{"formula": "ordered MoS1.75Se0.25", "sg": "R3m, #160", "case": "lattice fixed to that of Sn4S7Se", "xc": "PBEsol", "electronic density of states near the Fermi level (within about 0.4 eV) [states/eV per atom]": 0.524, "near-E_F spin polarization [%]": 24.63, "maximum site-projected spin moment [μB]": 1.350}
{"formula": "Pt3SSe7Ti", "sg": "Pm, #6", "case": "under 2 GPa", "xc": "PBE+D3(BJ)", "electronic density of states near the Fermi level (within about 0.4 eV) [states/eV per atom]": 0.264}
{"formula": "Co3Li4MnO8", "sg": "R-3m, #166", "case": "(0001)-plane biaxial strain: -3%", "xc": "PBE", "remark": "doubtful", "electronic density of states near the Fermi level (within about 0.4 eV) [states/eV per atom]": 0.274}
{"formula": "Sr2Pt5Cd5", "sg": "P-6m2", "xc": "AM05", "electronic density of states near the Fermi level (within about 0.4 eV) [states/eV per atom]": 0.410}
{"formula": "Mo2Se8VW", "sg": "P-6m2, #187", "xc": "LDA", "electronic density of states near the Fermi level (within about 0.4 eV) [states/eV per atom]": 0.212, "near-E_F spin polarization [%]": -8.68, "maximum site-projected spin moment [μB]": 0.503}
{"formula": "NbMnFe4", "sg": "P-6m2", "xc": "PBEsol", "electronic density of states near the Fermi level (within about 0.4 eV) [states/eV per atom]": 1.100, "near-E_F spin polarization [%]": 2.74, "maximum site-projected spin moment [μB]": 3.301}
{"formula": "NbW3Se8", "sg": "Pmm2", "xc": "LDA", "electronic density of states near the Fermi level (within about 0.4 eV) [states/eV per atom]": 0.296}
{"formula": "Al5V2", "sg": "P4/mbm, #127", "case": "+1% (001) biaxial strain, out-of-plane dimension fixed", "xc": "PBEsol", "electronic density of states near the Fermi level (within about 0.4 eV) [states/eV per atom]": 0.612, "strain energy per atom [meV/atom]": 2.963, "average in-plane stress (tensile positive) [GPa]": 2.858}
{"formula": "O6RuSr2Zr", "sg": "P4/mbm, #127", "case": "under uniaxial strain of +2% in the [110] direction, other dimensions fixed", "xc": "LDA", "electronic density of states near the Fermi level (within about 0.4 eV) [states/eV per atom]": 0.384, "strain energy per atom [meV/atom]": 4.048, "applied uniaxial stress (σ > 0 for tension) [GPa]": 5.447}
{"formula": "NbRu6Ta5", "sg": "C2/m, #12", "case": "under 2 GPa", "xc": "WC", "electronic density of states near the Fermi level (within about 0.4 eV) [states/eV per atom]": 0.841}
{"formula": "C5Ge6Si", "sg": "Cm, #8", "case": "under 12 GPa", "xc": "GFN1-xTB (tight binding)", "electronic density of states near the Fermi level (within about 0.4 eV) [states/eV per atom]": 0.139}
{"formula": "C5GeSi5Sn", "sg": "Pm, #6", "case": "(001)-plane biaxial strain: -1%", "xc": "r²SCAN", "electronic density of states near the Fermi level (within about 0.4 eV) [states/eV per atom]": 0.106}